Computed values

hexagonal gallium nitride, silicon–lithium complex (Si(Ga)–Li(Ga)); hybrid DFT (HSE06); pair binding energy (isolated defects minus complex) for Li(Ga)⁰ + Si(Ga)⁺ -> (Li(Ga)-Si(Ga))⁺ 0.35 eV; pair binding energy (isolated defects minus complex) for Li(Ga)⁻ + Si(Ga)⁺ -> (Li(Ga)-Si(Ga))⁰ 0.73 eV; pair binding energy (isolated defects minus complex) for Li(Ga)²⁻ + Si(Ga)⁺ -> (Li(Ga)-Si(Ga))⁻ 1.10 eV
beta-Ga2O3 (C2/m), S on O's site next to S on O's site; PBE0 (remark: S_O–S_O(+4) may not be converged; the host may rearrange around S_O–S_O(+4)); pair binding energy (isolated defects minus complex) for S(O)²⁺ + S(O)²⁺ -> (S(O)-S(O))⁴⁺ -0.63 eV